DFT results

formula, symmetry, system, method, length of the most stretched Ni–Sn bond at 12.5% tensile strain [angstrom], length of the most stretched Ni–Sn bond at 13.1% tensile strain [angstrom], length of the most stretched Ni–Sn bond at 13.8% tensile strain [angstrom], length of the most stretched Ni–Sn bond at 14.1% tensile strain [angstrom], length of the most stretched Ni–Sn bond at 14.4% tensile strain [angstrom], length of the most stretched Ni–Sn bond at 15% tensile strain [angstrom]
monoclinic Ni₃Sn₄, "C2/m, monoclinic", "Ni₃Sn₄-type, b < c < a, β = 105°, tensile σ along [100], all other σ_ij = 0", r2SCAN meta-GGA, 3.151, 3.199, 3.249, 3.292, 3.414, 3.459